Simulation summary

Q: What does r2SCAN+rVV10 give for YSiTe3 (space group P-31m) (at 300 K)?
A: The median group velocity of heat-carrying phonons along the direction of highest thermal conductivity is 1.5 km/s and the median lifetime of heat-carrying phonons along the direction of highest thermal conductivity is 24 ps.

Task: estimate the r2SCAN+rVV10 result for γ′-gallium selenide (calculated at 600 K).
Answer: median group velocity of heat-carrying phonons along the direction of highest thermal conductivity 1.8 km/s and median lifetime of heat-carrying phonons along the direction of highest thermal conductivity 21 ps

Task: estimate the r2SCAN+rVV10 result for W2SeS3 (space group P-6m2) (at 600 K).
Answer: median group velocity of heat-carrying phonons along the direction of highest thermal conductivity 2.5 km/s and median lifetime of heat-carrying phonons along the direction of highest thermal conductivity 33 ps

Task: estimate the r2SCAN+rVV10 result for I-Cu2WS4 (space group I-42m) (at 300 K).
Answer: v_median of heat carriers along the axis of smallest κ 1.2 km/s and median phonon scattering time for heat-carrying modes in the direction of poorest heat conduction 43 ps

Q: What does r2SCAN+rVV10 give for orthorhombic molybdenum(VI) oxide (calculated at 300 K)?
A: The median group velocity of heat-carrying phonons along the direction of highest thermal conductivity is 2.9 km/s and the median lifetime of heat-carrying phonons along the direction of highest thermal conductivity is 5.1 ps.

Q: What does r2SCAN+rVV10 give for GdKS2 (space group #166) (calculated at 600 K)?
A: The median group velocity of heat-carrying phonons along the direction of highest thermal conductivity is 1.7 km/s and the median lifetime of heat-carrying phonons along the direction of highest thermal conductivity is 4.9 ps.

Task: estimate the r2SCAN+rVV10 result for YLaSe3 (space group #62) (calculated at 300 K).
Answer: v_median of heat carriers along the axis of smallest κ 1.7 km/s and median phonon scattering time for heat-carrying modes in the direction of poorest heat conduction 8.9 ps

Q: What does r2SCAN give for AgSm3SiS7 (space group #173) (calculated at 600 K)?
A: The median group velocity of heat-carrying phonons along the direction of highest thermal conductivity is 1.8 km/s and the median lifetime of heat-carrying phonons along the direction of highest thermal conductivity is 4.2 ps.

Task: estimate the r2SCAN+rVV10 result for CsLuCdTe3 (space group Cmcm) (at 300 K).
Answer: median group velocity of heat-carrying phonons along the direction of highest thermal conductivity 1.1 km/s and median lifetime of heat-carrying phonons along the direction of highest thermal conductivity 12 ps

Q: What does r2SCAN give for AlTa3C2 MAX phase (calculated at 300 K)?
A: The median group velocity of heat-carrying phonons along the direction of highest thermal conductivity is 1.7 km/s and the median lifetime of heat-carrying phonons along the direction of highest thermal conductivity is 47 ps.

Task: estimate the r2SCAN+rVV10 result for SnInTe (space group #166) (calculated at 300 K).
Answer: v_median of heat carriers along the axis of smallest κ 0.93 km/s and median phonon scattering time for heat-carrying modes in the direction of poorest heat conduction 120 ps

Q: What does r2SCAN+U give for MnMgSi2O6 (space group #15) (calculated at 300 K)?
A: The median group velocity of heat-carrying phonons along the direction of highest thermal conductivity is 3.0 km/s and the median lifetime of heat-carrying phonons along the direction of highest thermal conductivity is 2.4 ps.

Q: What does r2SCAN give for Sn2TiO4 (space group #135) (calculated at 300 K)?
A: The median group velocity of heat-carrying phonons along the direction of highest thermal conductivity is 2.2 km/s and the median lifetime of heat-carrying phonons along the direction of highest thermal conductivity is 5.1 ps.

Q: What does r2SCAN give for CsGa3Se2O6F6 (space group #186) (calculated at 600 K)?
A: The median group velocity of heat-carrying phonons along the direction of highest thermal conductivity is 1.6 km/s and the median lifetime of heat-carrying phonons along the direction of highest thermal conductivity is 6.1 ps.

Q: What does r2SCAN give for strontium thioaluminate (SrAl2S4) (space group #70) (calculated at 300 K)?
A: The median group velocity of heat-carrying phonons along the direction of highest thermal conductivity is 2.2 km/s and the median lifetime of heat-carrying phonons along the direction of highest thermal conductivity is 17 ps.

Q: What does r2SCAN give for zinc selenite (ZnSeO3) (space group #14) (calculated at 300 K)?
A: The median group velocity of heat-carrying phonons along the direction of highest thermal conductivity is 1.8 km/s and the median lifetime of heat-carrying phonons along the direction of highest thermal conductivity is 9.1 ps.

Q: What does r2SCAN+rVV10 give for chalcostibite CuSbS2 (space group Pnma) (at 300 K)?
A: The median group velocity of heat-carrying phonons along the direction of highest thermal conductivity is 1.7 km/s and the median lifetime of heat-carrying phonons along the direction of highest thermal conductivity is 24 ps.

Task: estimate the r2SCAN result for ZrAsO4 (space group #8) (calculated at 600 K).
Answer: v_median of heat carriers along the axis of smallest κ 1.6 km/s and median phonon scattering time for heat-carrying modes in the direction of poorest heat conduction 3.9 ps

Q: What does r2SCAN+U give for MnMgTeO6 (space group #163) (calculated at 300 K)?
A: The v_median of heat carriers along the axis of smallest κ is 2.3 km/s and the median phonon scattering time for heat-carrying modes in the direction of poorest heat conduction is 14 ps.

Task: estimate the r2SCAN result for sodium indium tungstate (NaInW2O8) (space group #13) (calculated at 300 K).
Answer: median group velocity of heat-carrying phonons along the direction of highest thermal conductivity 1.7 km/s and median lifetime of heat-carrying phonons along the direction of highest thermal conductivity 7.9 ps

Task: estimate the r2SCAN result for Sr2Fe3O3Se2 (space group Pbam) (at 300 K).
Answer: v_median of heat carriers along the axis of smallest κ 1.9 km/s and median phonon scattering time for heat-carrying modes in the direction of poorest heat conduction 5.1 ps

Q: What does r2SCAN+rVV10 give for 3R-molybdenum diselenide (calculated at 300 K)?
A: The v_median of heat carriers along the axis of smallest κ is 1.3 km/s and the median phonon scattering time for heat-carrying modes in the direction of poorest heat conduction is 110 ps.

Task: estimate the r2SCAN+U result for BaCrAs2O8 (space group #12) (calculated at 600 K).
Answer: v_median of heat carriers along the axis of smallest κ 1.8 km/s and median phonon scattering time for heat-carrying modes in the direction of poorest heat conduction 2.2 ps

Task: estimate the r2SCAN+rVV10 result for hexagonal Sb2Te (calculated at 300 K) (remark: Its ground state's k-mesh showed a gap that its calculated bands lack, so these runs had an insulator's smearing and k-points, and their numbers may be far off).
Answer: median group velocity of heat-carrying phonons along the direction of highest thermal conductivity 1.0 km/s and median lifetime of heat-carrying phonons along the direction of highest thermal conductivity 8.9 ps